First-principles data

AgC4N3 (Ima2), Hg substituting for Ag, 1 in 4
functional: r²SCAN+D4
net spin moment of the cell: 1 μB
largest spin moment on one atom: 0.290 μB

rock-salt PbTe (Fm-3m), Mo substituting for Pb, 1 in 16
functional: PBEsol
remark: doubtful: the moment doesn't fit the electron count, so bands are partly filled on this k-mesh
net spin moment of the cell: 3.251 μB
largest spin moment on one atom: 2.296 μB

Zr3GeO8 (I-42m), Ir substituting for Ge, 1 in 4
functional: r²SCAN+D3(BJ)
net spin moment of the cell: 1 μB
largest spin moment on one atom: 0.528 μB

Rb2PuCl6 (P-3m1), Bi_Pu, 16.7% Bi doping
functional: PBEsol
net spin moment of the cell: 19 μB
largest spin moment on one atom: 3.860 μB

In4Ga2TeSe5 (P3m1), Zn_Ga (next to 1 In and 3 Se), 1-in-6 replacement
functional: rev-vdW-DF2
remark: doubtful
net spin moment of the cell: 0.228 μB
largest spin moment on one atom: 0.022 μB

Y2ScN3 (Cmc21), Cd substituting for Sc, 25% Cd
functional: LDA
remark: doubtful
net spin moment of the cell: 0.001 μB
largest spin moment on one atom: 0.000 μB

β-distrontium silicate, Be_Si, 1-in-4 replacement
functional: r²SCAN
net spin moment of the cell: 2 μB
largest spin moment on one atom: 0.525 μB

SnTi3O7 (P21/m), Ag substituting for Sn, 1 in 4
functional: PBEsol
remark: doubtful
net spin moment of the cell: 0.500 μB
largest spin moment on one atom: 0.062 μB

MgZn6Se5Te2 (R3m), Sb substituting for Zn (site 2 of 6), 1 in 18
functional: r²SCAN
net spin moment of the cell: 1 μB
largest spin moment on one atom: 0.356 μB

MgV3O4F4 (Pm), neutral O vacancy (site 1 of 4), 24-atom cell
functional: PBEsol
net spin moment of the cell: 10 μB
largest spin moment on one atom: 1.635 μB

Hf2TiGeO8 (Pmmm), Vac_Hf⁰ (site 1 of 2), 36 atoms/cell
functional: mBEEF
net spin moment of the cell: 4 μB
largest spin moment on one atom: 0.570 μB

ScGa3Al2N6 (P-4m2), Vac_Ga⁰ (site 1 of 2), 48 atoms/cell
functional: r²SCAN
remark: doubtful: the cell, or its vacuum, may be too small for this result
net spin moment of the cell: 1 μB
largest spin moment on one atom: 0.399 μB

MgPb2Se3 (P-3m1), neutral Pb-on-Se antisite (site 4 of 4), 48-atom cell
functional: PBEsol
remark: doubtful
net spin moment of the cell: 0.333 μB
largest spin moment on one atom: 0.092 μB

GdInO3 (P63cm), Ga substituting for In, 1 in 6
functional: r²SCAN
net spin moment of the cell: 42 μB
largest spin moment on one atom: 6.925 μB

Rb2CaCdF6 (Fm-3m), Ca_i⁰, 40 atoms/cell
functional: LDA
net spin moment of the cell: 0.000 μB
largest spin moment on one atom: 0.000 μB

silver aluminum disulfide (AgAlS2) (P3m1), Bi_S (4-fold site), 12.5% Bi doping
functional: r²SCAN+D3(BJ)
remark: doubtful
net spin moment of the cell: 0.375 μB
largest spin moment on one atom: 0.106 μB